| crystal | method | remark | log10 k∞ (s⁻¹) at 200 °C | log10 k∞ (s⁻¹) at 300 °C | log10 k∞ (s⁻¹) at 400 °C |
|---|---|---|---|---|---|
| gas-phase reaction BiH2(OSiMe3) → BiH + SiMe3(OH) | transition-state theory on r²SCAN-D4//PBE0-D3(BJ) | not checked against measurements; the products need a change of spin | -3.5 | -0.5 | 1.5 |
| the gas-phase reaction SnEt4 → SnHEt3 + C2H4 | transition-state theory on r²SCAN-D4//PBE0-D3(BJ) | not checked against measurements | -19.1 | -13.3 | -9.2 |
| the gas-phase reaction BiH2(NiPr2) → BiH2(NHiPr) + propene | transition-state theory on ωB97M-V//PBE0-D3(BJ) | not checked against measurements | -14.6 | -9.6 | -6.1 |
| gas-phase reaction Pb(NMe2)4 → PbH(NMe2)3 + MeN=CH2 | transition-state theory on CCSD(T)//PBE0-D3(BJ) | not checked against measurements | -1.1 | 1.7 | 3.7 |
| the gas-phase reaction Zn(NHMe)2 → ZnH(NHMe) + HN=CH2 | transition-state theory on r²SCAN-D4//PBE0-D3(BJ) | not checked against measurements | -5.6 | -2.3 | 0.0 |
| gas-phase reaction ZrCl3(NEtMe) → ZrCl3(NHMe) + C2H4 | transition-state theory on PBE0-D3(BJ) | not checked against measurements | -20.3 | -14.3 | -10.1 |
| gas-phase reaction SnCl3(NHEt) → SnCl3(NH2) + C2H4 | transition-state theory on PBE0-D3(BJ) | not checked against measurements | -15.4 | -10.3 | -6.7 |
| the gas-phase reaction Mo(NEtMe)4 → Mo(NHMe)(NEtMe)3 + C2H4 | transition-state theory on r²SCAN-D4//PBE0-D3(BJ) | not checked against measurements | -15.8 | -10.6 | -7.0 |
| gas-phase reaction TeH(OtBu) → Te + tBuOH | transition-state theory on ωB97M(2)//PBE0-D3(BJ) | not checked against measurements; the products need a change of spin | -4.5 | -1.5 | 0.7 |
| gas-phase reaction SnCl3(NEtMe) → SnCl3(NHMe) + C2H4 | transition-state theory on r²SCAN-D4//PBE0-D3(BJ) | not checked against measurements | -13.1 | -8.4 | -5.2 |
| the gas-phase reaction BaEt2 → BaHEt + C2H4 | transition-state theory on ωB97M(2)//PBE0-D3(BJ) | not checked against measurements; the saddle lies below the separated products | 4.2 | 5.8 | 7.0 |
| gas-phase reaction Si3H8 → Si(SiH3)2 + H2 | transition-state theory on ωB97M-V//PBE0-D3(BJ) | not checked against measurements; the saddle lies below the separated products | -8.4 | -4.5 | -1.8 |